DFT results

InNbS₂ (space group P6₃/mmc, hexagonal); DFT (r2SCAN); formation enthalpy: -1.04 eV per atom
La₉CSb₅O₄ (space group P4/n, tetragonal); r2SCAN+rVV10; formation enthalpy: -2.17 eV per atom
Ni₂CuB₂ (space group P4/mbm, tetragonal); DFT (r2SCAN); formation enthalpy: -0.13 eV per atom
TaRuB (space group Pmma); DFT (r2SCAN); formation enthalpy: -0.67 eV per atom
La₃Cu₂In (space group P4/mmm, tetragonal); DFT (r2SCAN); formation enthalpy: -0.28 eV per atom
ZrTaNi₆ (space group P6̄m2, hexagonal); DFT (r2SCAN); formation enthalpy: -0.38 eV per atom
BiMgCoO₅ (space group P2₁/c, monoclinic); r2SCAN+U; formation enthalpy: -1.49 eV per atom
CaFeO₃ (space group P1̄, triclinic); r2SCAN+U; formation enthalpy: -2.09 eV per atom